Simulation summary

With r²SCAN+U, we obtain for Cu11 Mn13 O32 [#12] a calculated VBM–CBM gap of 0.00 eV.

Calculations on Ca3 Ga2 O6 [#14] with HSE06 yield a calculated minimum direct energy gap of 4.39 eV, a calculated band-gap energy (incl. SOC) of 4.37 eV, a mass per unit volume of 3.97 g/cc and an energy relative to competing phases of 99 meV/atom.

With r2SCAN, we obtain for YCoSn [Pnma] a bulk modulus B0 of 78 GPa.

Calculations on Ba1 Cd2 P2 [#164] with diffusion Monte Carlo on cohesion (with LDA's fixed nodes, against r²SCAN+rVV10) yield a diffusion Monte Carlo correction to the cohesive energy of -0.22 eV per atom.

Calculations on Ba3 Ni1 O4 [#148] with r²SCAN+U yield a calculated VBM–CBM gap of 2.31 eV.

With r2SCAN, we obtain for Ni7 Pd1 [#225] a first-step sulfur uptake by weight of starting material of 27.5 %.

With r2SCAN, we obtain for N4 Ti4 V1 [#87] a volume per atom of 10.3 Å³ per atom.

Calculations on K3FeAs2O6 [P-3m1] with HSE06 yield a volume per atom of 15.7 Å³ per atom.